Computed values

crystal  system  method  remark  segregation energy from a substitutional site in bulk Ir (negative if bound) (most stable site) [eV]
P in the Σ5 (001) twist grain boundary of FCC Ir  solute concentration at the boundary of 1 atom/0.74 nm²  DFT-r2SCAN  this method missed its lab check  -1.62